Crystal & Functional & Conduction band discontinuity ΔE_c (positive if higher in Cd0.6875Mg0.3125S0.375Se0.625) [eV] & Valence band discontinuity ΔE_v (positive if higher in Zn0.375Cd0.625Se) [eV] & Computed band gap E_g of Zn0.375Cd0.625Se [eV] & Computed band gap E_g of Cd0.6875Mg0.3125S0.375Se0.625 [eV] \\
\hline
ZnxCd1−xSe (x = 0.375)/Cd0.6875Mg0.3125S0.375Se0.625, (001) orientation, at the in-plane lattice constant of InP & HSE06 + SOC & 0.153 & 0.376 & 1.62 & 2.15 \\